Simulation summary

r2SCAN with HSE06 band edges predicts that the TiGe₂/GaSb(110) metal-semiconductor junction (remark: this method failed a lab check: a barrier's change between two contacts on one III–V crystal; this method failed a lab check: a barrier's change between two nitrides or other such compounds on Si or Ge) has a Schottky barrier Φn of 0.33 eV and a Schottky barrier Φp of 0.21 eV.
r²SCAN gives Ni3B on Ga2AsP(001) an interface energy E_int of 1.11 J/m^2.
r2SCAN+rVV10 with HSE06 band edges gives a SiO₂(100) [P4₁2₁2]/Ca₃BiN(110) junction a valence band offset Ev(SiO₂) − Ev(Ca₃BiN) of -4.94 eV and a conduction band offset Ec(SiO₂) − Ec(Ca₃BiN) of 1.91 eV.
r2SCAN with HSE06 band edges predicts that the TiN/Ge(001) metal-semiconductor junction (remark: this method failed its lab check) has a Schottky barrier Φn of 0.79 eV and a Schottky barrier Φp of -0.13 eV. Measurements on TiN on Ge find a Schottky barrier for electrons of 0.18 eV (n-type, sputtered, annealed at 350 C, 1 nm Ti-Ge-N interlayer) and a Schottky barrier for holes of 0.5 eV (p-type, sputtered, annealed at 350 C, 1 nm Ti-Ge-N interlayer).
r²SCAN predicts that the Hf₂Au/CdS(101̄0) metal-semiconductor junction has an interface energy E_int of -0.67 J/m^2.
r2SCAN with HSE06 band edges predicts that AuIn2 on β-Ga2O3(001) (remark: this method failed its lab check) has a Schottky barrier Φn of 1.05 eV and a Schottky barrier Φp of 3.14 eV.
r2SCAN+rVV10 with HSE06 band edges gives the GaSe/HfSeS vdW heterojunction a conduction band offset Ec(GaSe) − Ec(HfSeS) of 1.365 eV.
r²SCAN gives amorphous Ti2Y2O7 on GaN (remark: a learned potential made the glass) a volumetric mass density of the gate dielectric of 4.333 g/cm3 and an ε∞ of the gate dielectric of 4.188.
r2SCAN+rVV10 predicts that the TiN(001)/CaO(001) interface has an interlayer distance at the interface of 2.35 Å.
r2SCAN+rVV10 gives R-3m YOF(0001) on monolayer GaSe (remark: an idealized interface; this method failed its lab check) an inverse interfacial capacitance density in the static limit of 6.1 m²/F and an interface contribution to EOT (relaxed ions) of 2.1 Å.
r2SCAN with HSE06 band edges predicts that largely disordered PbRh in contact with a-ZrO₂, interfacial oxygen 4.5 nm⁻² (remark: a learned potential made the glass; doubtful) has a Schottky barrier Φp of 2.696 eV.
r2SCAN+rVV10 gives Pm-3m FeNi3(111) on R-3m SnSb2Te4(0001) (remark: this method failed a lab check: work of separation) an ideal work of separation of 1.48 J/m^2.
r2SCAN+rVV10 gives GeS(001) with a HoTl(110) overlayer (remark: this method failed a lab check: work of separation) an ideal work of separation of 1.40 J/m^2.
a dielectric-dependent hybrid + SOC predicts that the junction between Ba₀.₅Pb₀.₅Hf₀.₂₅Sn₀.₇₅O₃ and Sr₀.₅Pb₀.₅ZrO₃, strained to Ba₀.₅Pb₀.₅Hf₀.₂₅Sn₀.₇₅O₃ (001) (remark: this method failed a lab check: barrier for electrons) has a conduction band offset Ec(Sr₀.₅Pb₀.₅ZrO₃) − Ec(Ba₀.₅Pb₀.₅Hf₀.₂₅Sn₀.₇₅O₃) of 0.863 eV.
HSE06 + SOC predicts that In0.1875Al0.8125P/AlAs on In0.375Al0.625P(001) has a conduction band offset Ec(AlAs) − Ec(In₀.₁₈₇₅Al₀.₈₁₂₅P) of 0.198 eV, a valence band offset Ev(In₀.₁₈₇₅Al₀.₈₁₂₅P) − Ev(AlAs) of -0.364 eV, a computed bandgap of In₀.₁₈₇₅Al₀.₈₁₂₅P of 2.094 eV and a computed bandgap of AlAs of 1.927 eV.
r2SCAN+rVV10 with HSE06 band edges predicts that Pm-3m YMg(100) on Fd-3m ZnGa2O4(100) (remark: this method failed a lab check: a barrier's change between two metals on one substrate) has a Schottky barrier Φn of 0.31 eV and a Schottky barrier Φp of 4.11 eV.